Calculated properties

According to r2SCAN+D3(BJ), Hf2TiS2Se4 [P3m1] (-4.5% biaxial strain in the (0001) plane, other dimensions held) has an average nearest-neighbor distance of 2.549 Å, a minimum distance from S to its nearest neighbors of 2.506 Å and a longest center-to-vertex distance in the S coordination polyhedron of 2.507 Å. At the DFT (r2SCAN) level, Ba2Bi2O2Te3 [C2/m, #12] shows a minimum optical phonon frequency ω_min at the Γ point (imaginary modes negative) of 46.51 cm-1, a mean high-frequency relative permittivity of 10.20 and a mean long-wavelength refractive index of 3.194. According to DFT (PBEsol), La2CdAl7 [P4mm, #99] has a minimum optical phonon frequency ω_min at the Γ point (imaginary modes negative) of 43.15 cm-1, a phonon-induced electrical resistivity parallel to the basal plane at 300 K of 35.45 μΩ·cm, a phonon-limited electrical resistivity ρ_c at 300 K of 34.64 μΩ·cm, an electron-phonon coupling constant λ of 0.519 and an electron mean free path (EMFP) at 300 K of 4.822 nm. At the DFT (r2SCAN) level, Y3AlIn2O9 [Cc, #9] (remark: doubtful) shows an orientationally averaged effective hole mass (harmonic average) of 2.596 m₀. According to DFT (LDA), CdHg2SeTe2 [I-4m2, #119] has a V/N of 31.8 Å³/atom. According to optB88-vdW, LaInS2 [R-3m, #166] has a V/N of 29.2 Å³/atom. According to DFT (LDA), Pd2CuZn5 [I4/mmm, #139] has a DOS within ~0.2 eV of E_F of 0.318 states/eV per atom. At the MVS level, Ca3PtO4 [I4/mmm, #139] (remark: doubtful) shows an orientationally averaged effective hole mass (harmonic average) of 1.935 m₀. According to HISS, pentacopper silicide (Cu5Si) [P-62m, #189] (-1% uniaxial strain along [11-20]) has a calculated energy gap of 0.00 eV. According to hybrid DFT (HSE06), NbWVC3 [Cm] has a DOS within ~0.2 eV of E_F of 0.375 states/eV per atom. According to MACE-MPA-0 (machine-learned potential), MnFe [Cmmm, #65] has a V/N of 10.7 Å³/atom. At the hybrid DFT (HSE06) level, SrRhGa [P4/nmm] (+0.75% biaxial strain in the (001) plane) shows a calculated energy gap of 0.00 eV.